First-principles data

Crystal & Space group & System & measured & Theory & Result \\
\hline
Li$_2$FeCrO$_4$ & P2/c & - & - & r²SCAN+U & density 4.43 g/cm³; energy above competing phases 25 meV/atom \\
MgSb$_2$As$_2$ & P2$_1$/c & - & - & r²SCAN & magnetic moment 0.00 μB/atom \\
CrVO$_5$ & Pmn2$_1$ & - & - & r²SCAN+rVV10 & magnetic moment 0.00 μB/atom \\
MnCr$_2$O$_6$ & P4$_2$/mnm & transition: Curie & - & r²SCAN linear response & magnon bandwidth by linear response 347 meV \\
ZnMnO$_3$ & R$\bar{3}$ & - & - & r²SCAN+U & magnetic moment 0.60 μB/atom \\
CsAl(SO$_4$)$_2$ (cesium aluminum sulfate) & P$\bar{3}$m1 & - & - & r²SCAN & calculated band gap 6.42 eV \\
KAlO2 & P212121 & - & KAlO2 (Pbca): formation enthalpy = -1141 kJ/mol (298 K) & r²SCAN & formation energy -2.81 eV/atom \\
CsRh3Se5 & C2/m & - & - & r²SCAN+rVV10 & energy given off on taking up O2 3.78 eV per molecule; mass that the first step takes up as O2 1.1 % \\
Ba$_2$Fe$_3$O$_6$Te & Fmm2 & - & - & r²SCAN & magnetic moment 0.00 μB/atom \\
RbRuOF$_4$ & P2$_1$/m & - & - & r²SCAN+rVV10 & density 4.46 g/cm³; energy above competing phases -18 meV/atom; cohesive energy 4.24 eV/atom \\
TaB$_2$ (tantalum diboride) & P6$_3$/mmc & - & TaB2 (P6/mmm): formation enthalpy = -50 kcal/mol (298 K) & r²SCAN & formation energy -0.71 eV/atom \\
KTe & P63/mmc & - & - & HSE & calculated least direct gap 1.46 eV \\
RbOH·2H$_2$O & P4mm & - & RbOH(H2O)2 (phase not stated): formation enthalpy = -251.73 kcal/mol, or -1.2129 eV/atom (single crystal, 298 K) & r²SCAN+rVV10 & formation energy -1.26 eV/atom \\
Pd$_2$AgCd & Fm$\bar{3}$m & - & - & r²SCAN & magnetic moment 0.00 μB/atom \\
Cd2As2Te5 & C2 & - & - & r²SCAN & formation energy -0.18 eV/atom \\
Na$_2$NiCoO$_4$ & P2/c & - & - & r²SCAN & density 4.97 g/cm³; energy above competing phases 7 meV/atom; cohesive energy 4.35 eV/atom \\